Formula & Symmetry & Case & Method & Remark & Result \\
\hline
Ba2ZnSeO6 & Fm-3m & - & BLYP+D3(BJ) & - & enthalpy of formation -1.88 eV atom⁻¹ \\
Hf4RhPd & Cmmm & - & HSE & - & N(E) within ~0.2 eV of EF 0.486 states/eV per atom \\
Sr2ScO3F & P4/nmm & (100)-oriented surface, 10.1-Å-thick slab & GGA-PBEsol & - & valence band maximum below the vacuum level 4.01 eV \\
KCl3 & P-1 & (001) surface, 15.2 Å film & GGA-PBEsol & - & calculated direct band gap 2.413 eV \\
RbInPo & Cmcm & (001)-oriented surface, 8.3-Å-thick slab & GGA-PBEsol & - & surface formation energy 0.29 J/m² \\
Ti3FeIr2 & P4/mmm & (101)-oriented surface, 14.0-Å-thick slab & r2SCAN+rVV10 & - & surface formation energy 3.06 J/m² \\
Al2SbBi & I-42d & (110) surface, 13.3 Å film & vdW-DF2 & doubtful: the result may owe much to the strain of another method's geometry & calculated band gap Eg 0.77 eV \\
Zr2Ni3Sn2 & R3m & (11-20)-oriented surface, 8.7-Å-thick slab & HISS & - & WF 4.18 eV \\